Simulation summary

Crystal	Space group	Case	Method	Remark	Result
hcp Co	P63/mmc	Si on Co's site	RPBE	this method missed its lab check	ΔE$_f$ at a hydrostatic volume change ΔV/V$_0$ = -1.5% -16 meV; ΔE$_f$ at a hydrostatic volume change ΔV/V$_0$ = +1.5% 13 meV; strain-induced change in formation energy, (001) biaxial strain of -2% -50 meV; strain-induced change in formation energy, (001) biaxial strain of +2% 2 meV; ΔE$_f$ at -1% strain under uniaxial stress along [100] -7 meV; ΔE$_f$ at +1% strain under uniaxial stress along [100] 1 meV
α-Al$_2$O$_3$	R-3c, #167	N-for-O substitution adjacent to a C-for-Al substitution (N$_\text{O}$–C$_\text{Al}$), energetically preferred configuration in each charge state	HSE	not checked against measurements	formation energy change ΔE$_{form}$ of the defect in charge state 0 for a -1.5% hydrostatic change in cell volume 18 meV; formation energy change ΔE$_{form}$ of the defect in charge state 0 for a +1.5% hydrostatic change in cell volume -28 meV; formation enthalpy change of the defect in charge state 0 with -2% equibiaxial strain in the (001) plane -258 meV; formation enthalpy change of the defect in charge state 0 with +2% equibiaxial strain in the (001) plane 189 meV; formation enthalpy change of the defect in charge state 0 with uniaxial loading along [100] to -1% strain, preferred orientation -54 meV; formation enthalpy change of the defect in charge state 0 with uniaxial loading along [100] to +1% strain, preferred orientation 20 meV
2H-AlN	-	P-for-N substitution (P$_\text{N}$), energetically preferred configuration in each charge state	HSE	not checked against measurements	formation energy change ΔE$_{form}$ of the defect in charge state 0 for a -1.5% hydrostatic change in cell volume 306 meV; formation energy change ΔE$_{form}$ of the defect in charge state 0 for a +1.5% hydrostatic change in cell volume -298 meV; formation enthalpy change of the defect in charge state 0 with -2% equibiaxial strain in the (001) plane 597 meV; formation enthalpy change of the defect in charge state 0 with +2% equibiaxial strain in the (001) plane -585 meV; formation enthalpy change of the defect in charge state 0 with uniaxial loading along [100] to -1% strain, preferred orientation 104 meV; formation enthalpy change of the defect in charge state 0 with uniaxial loading along [100] to +1% strain, preferred orientation -106 meV
monoclinic ZrO$_2$	P2$_1$/c, #14	Se-for-O substitution (Se$_\text{O}$), energetically preferred configuration in each charge state	HSE	not checked against measurements	formation energy change ΔE$_{form}$ of the defect in charge state 0 for a -1.5% hydrostatic change in cell volume 106 meV; formation energy change ΔE$_{form}$ of the defect in charge state 0 for a +1.5% hydrostatic change in cell volume -133 meV; formation enthalpy change of the defect in charge state 0 with -2% equibiaxial strain in the (001) plane 764 meV; formation enthalpy change of the defect in charge state 0 with +2% equibiaxial strain in the (001) plane -663 meV; ΔE$_f$ (q = 0) at -1% strain under uniaxial stress along [100] 14 meV; ΔE$_f$ (q = 0) at +1% strain under uniaxial stress along [100] -26 meV
rhombohedral LaAlO3	R-3c	vacancy of La next to a vacancy of O, in its lowest form at each charge	HSE	rough, as the host's stress is far from linear; depends on the cell's size; not checked against measurements	change in defect formation energy at -1.5% volumetric strain under hydrostatic deformation, charge state +1, Fermi level at the VBM 39 meV; change in defect formation energy at +1.5% volumetric strain under hydrostatic deformation, charge state +1, Fermi level at the VBM -64 meV; ΔE$_{form}$ (+2% biaxial strain, (001) plane, q = +1, E$_F$ at VBM) 48 meV; formation enthalpy change of the defect in charge state +1 with uniaxial loading along [100] to -1% strain, preferred orientation, Fermi energy at the valence-band edge 63 meV; formation enthalpy change of the defect in charge state +1 with uniaxial loading along [100] to +1% strain, preferred orientation, Fermi energy at the valence-band edge 17 meV
rock-salt MgO	-	Na-for-Mg substitution adjacent to a F-for-O substitution (Na$_\text{Mg}$–F$_\text{O}$), energetically preferred configuration in each charge state	HSE	not checked against measurements	formation energy change ΔE$_{form}$ of the defect in charge state 0 for a -1.5% hydrostatic change in cell volume 88 meV; formation energy change ΔE$_{form}$ of the defect in charge state 0 for a +1.5% hydrostatic change in cell volume -89 meV; E$_f$(ε) − E$_f$(0) for charge state q = 0, biaxial strain ε = -2% in the (001) plane, most favorable orientation 136 meV; E$_f$(ε) − E$_f$(0) for charge state q = 0, biaxial strain ε = +2% in the (001) plane, most favorable orientation -208 meV; formation enthalpy change of the defect in charge state 0 with uniaxial loading along [110] to -1% strain, preferred orientation 31 meV; formation enthalpy change of the defect in charge state 0 with uniaxial loading along [110] to +1% strain, preferred orientation -52 meV
cubic Sc$_2$O$_3$	-	H interstitial adjacent to a H interstitial (H$_\text{i}$–H$_\text{i}$), energetically preferred configuration in each charge state	HSE	the pair may not be bound; not checked against measurements	change in defect formation energy at -1.5% volumetric strain under hydrostatic deformation, charge state +2, Fermi level at the VBM 98 meV; change in defect formation energy at +1.5% volumetric strain under hydrostatic deformation, charge state +2, Fermi level at the VBM -99 meV; E$_f$(ε) − E$_f$(0) for charge state q = +2 with E$_F$ at the VBM, biaxial strain ε = -2% in the (001) plane, most favorable orientation 232 meV; E$_f$(ε) − E$_f$(0) for charge state q = +2 with E$_F$ at the VBM, biaxial strain ε = +2% in the (001) plane, most favorable orientation -39 meV; formation enthalpy change of the defect in charge state +2 with uniaxial loading along [110] to -1% strain, preferred orientation, Fermi energy at the valence-band edge 45 meV; formation enthalpy change of the defect in charge state +2 with uniaxial loading along [110] to +1% strain, preferred orientation, Fermi energy at the valence-band edge -25 meV
L12 Al$_3$Sc	-	antisite Sc on the Al sublattice (Sc$_\text{Al}$)	GGA-PBEsol	not checked against measurements	ΔE$_f$ at a hydrostatic volume change ΔV/V$_0$ = -1.5% 96 meV; ΔE$_f$ at a hydrostatic volume change ΔV/V$_0$ = +1.5% -94 meV; ΔE$_f$ at -2% biaxial strain in the (001) plane, lowest-energy defect orientation 162 meV; ΔE$_f$ at +2% biaxial strain in the (001) plane, lowest-energy defect orientation -219 meV; formation enthalpy change with uniaxial loading along [100] to -1% strain, for the preferred defect orientation 34 meV; formation enthalpy change with uniaxial loading along [100] to +1% strain, for the preferred defect orientation -52 meV
wurtzite ZnO	P6$_3$mc, #186	Zn-site vacancy adjacent to a N-for-O substitution (V$_\text{Zn}$–N$_\text{O}$), energetically preferred configuration in each charge state	HSE	not checked against measurements	change in defect formation energy at -1.5% volumetric strain under hydrostatic deformation, charge state -2, Fermi level at the VBM 38 meV; change in defect formation energy at +1.5% volumetric strain under hydrostatic deformation, charge state -2, Fermi level at the VBM -55 meV; ΔE$_{form}$ (-2% biaxial strain, (001) plane, q = -2, E$_F$ at VBM) -12 meV; ΔE$_{form}$ (+2% biaxial strain, (001) plane, q = -2, E$_F$ at VBM) -91 meV; formation enthalpy change of the defect in charge state -2 with uniaxial loading along [100] to -1% strain, preferred orientation, Fermi energy at the valence-band edge -38 meV; formation enthalpy change of the defect in charge state -2 with uniaxial loading along [100] to +1% strain, preferred orientation, Fermi energy at the valence-band edge -55 meV
monoclinic Ga$_2$O$_3$	-	Ga self-interstitial (Ga$_\text{i}$), energetically preferred configuration in each charge state	HSE	not checked against measurements	change in defect formation energy at -1.5% volumetric strain under hydrostatic deformation, charge state +3, Fermi level at the VBM 286 meV; change in defect formation energy at +1.5% volumetric strain under hydrostatic deformation, charge state +3, Fermi level at the VBM -286 meV; ΔE$_{form}$ (-2% biaxial strain, (001) plane, q = +3, E$_F$ at VBM) 448 meV; ΔE$_{form}$ (+2% biaxial strain, (001) plane, q = +3, E$_F$ at VBM) -202 meV; change in defect formation energy at -1% strain under uniaxial stress along [100], charge state +3, Fermi level at the VBM 68 meV; change in defect formation energy at +1% strain under uniaxial stress along [100], charge state +3, Fermi level at the VBM -74 meV
MnP-type NiSi	-	N-for-Si substitution (N$_\text{Si}$)	GGA-PBEsol	not checked against measurements	ΔE$_f$ at a hydrostatic volume change ΔV/V$_0$ = -1.5% -80 meV; ΔE$_f$ at a hydrostatic volume change ΔV/V$_0$ = +1.5% 71 meV; strain-induced change in formation energy, (001) biaxial strain of -2% -287 meV; strain-induced change in formation energy, (001) biaxial strain of +2% 173 meV; ΔE$_f$ at -1% strain under uniaxial stress along [100] -13 meV; ΔE$_f$ at +1% strain under uniaxial stress along [100] 7 meV
monoclinic HfO$_2$	P2$_1$/c, #14	Hg-for-Hf substitution (Hg$_\text{Hf}$), energetically preferred configuration in each charge state	HSE	the supercell may bias an open shell's anisotropy; not checked against measurements	change in defect formation energy at -1.5% volumetric strain under hydrostatic deformation, charge state -1, Fermi level at the VBM 163 meV; ΔE$_{form}$ (-2% biaxial strain, (001) plane, q = -1, E$_F$ at VBM) 364 meV; change in defect formation energy at -1% strain under uniaxial stress along [100], charge state -1, Fermi level at the VBM 92 meV; change in defect formation energy at +1% strain under uniaxial stress along [100], charge state -1, Fermi level at the VBM -102 meV